formula & space group & system & theory & remark & result & lab value \\
\hline
Mn4FePtNi4 & P4/m & (110) surface, 18.8 Å film & DFT (PBEsol) & doubtful: the cells may differ in a second way, such as a distortion that only some of them made, so their differences needn't come from the stated change & net magnetization 2.07 μB per atom & - \\
Ba$_{3}$Hf$_{2}$Se$_{8}$Sr & Pm, No. 6 & - & DFT (PBEsol) & doubtful: the cell and its end members may not have kept one structure & Ba$_{2}$HfSe$_{4}$–Sr$_{2}$HfSe$_{4}$ mixing energy (P21/m endmembers as reference) 0.225 meV/atom & - \\
BaMg2PtSi & I4mm & neutral Mg vacancy, 25-atom cell & r2SCAN meta-GGA & doubtful: the average over energy may be far from the value at the Fermi level itself, and can even change the other way & mean density of states in a window of roughly ±0.4 eV centred on E$_{F}$ 0.468 states/eV per atom & - \\
PdPt$_{2}$Sn$_{6}$ & P-3m1, No. 164 & (10-10) face, slab thickness = 7.9 Å & DFT (PBEsol) & - & workfunction 4.43 eV & - \\
GaGePt$_{2}$Y & P4/nmm, No. 129 & (100) face, slab thickness = 4.1 Å & HSE06 hybrid DFT & - & mean density of states in a window of roughly ±0.2 eV centred on E$_{F}$ 0.395 states/eV per atom & - \\
Au$_{3}$BiInSb & P2$_{1}$/m, No. 11 & neutral vacant Bi site (Vac$_{Bi}$), cell size N$_{atoms}$ = 24 & rev-vdW-DF2 & - & mean density of states in a window of roughly ±0.4 eV centred on E$_{F}$ 0.407 states/eV per atom & - \\
OII-hafnia & - & substitutional Pd impurity at the Hf site (Pd$_{Hf}$), sublattice concentration 1/8 & SCAN0 & - & computed largest E$_{g}$ near the Fermi energy 4.430 eV; computed electronic gap between occupied and empty levels 4.430 eV & undoped HfO2 (monoclinic, P21/c): band gap = 5.8 eV \\
copper diphosphide (CuP$_{2}$) & P2$_{1}$/c, No. 14 & neutral antisite Cu on the P sublattice (Cu$_{P}$) (5-fold site), 24-atom supercell, Cu-rich conditions & DFT (PBEsol) & - & defect formation energy 1.86 eV & - \\
BaGa$_{2}$LaPd$_{2}$ & - & thin film exposing the (11-20) face, ca. 9 Å thick, outermost gallium exchanged for lead & HISS & doubtful: this k-mesh is coarse for a metal & workfunction 3.62 eV & - \\
Zr2RhAu6 & C2/m & (100) surface, 12.0 Å film & TASK & - & mean density of states in a window of roughly ±0.2 eV centred on E$_{F}$ 0.544 states/eV per atom & - \\
AlCu$_{2}$Pt & I-4m2, No. 119 & (100) face, slab thickness = 3.7 Å & SevenNet-l3i5 (machine-learned potential) & - & surface energy γ 1.57 J/m2 & - \\
ordered Ge$_{0.1875}$Si$_{0.8125}$ & Pmm2, No. 25 & - & r2SCAN meta-GGA & - & a-axis length 3.879 angstrom; lattice parameter b 7.758 angstrom; cell parameter along the c axis 10.94 angstrom & - \\